First-principles data

K₂C₂O₄·H₂O (C2/c) was studied in r2SCAN, where its shear modulus G equals 11 GPa and its Young's modulus equals 30 GPa.
A neutral missing O atom (v_{O}) in Ba₂ZnNiO₅ (Pmc2₁) (O-rich) was studied in r²SCAN+U, where its E_form equals 0.80 eV.
NbGeSb (P4/nmm) was studied in r2SCAN, where its magnetization M equals 0.00 μ_B/atom.
Pr₆Dy₉H₄O₁₅F₁₁ (Amm2) was studied in r2SCAN, where its shear modulus G equals 55 GPa and its Young's modulus equals 146 GPa.
Ta₅SeS₂ (P4/nmm) was studied in r²SCAN+D4, where its calculated energy gap equals 0.00 eV.
perovskite YVO₃ (Pnma) was studied in HSE06, where its crystallographic density Dx equals 5.58 g/cm3.
Pd₈AlGe₂ (Immm) was studied in r2SCAN, where its magnetization M equals 0.00 μ_B/atom.
Ac₂CoSi (P-3m1) was studied in r²SCAN+rVV10, where its formation energy from the elements equals -0.34 eV atom⁻¹.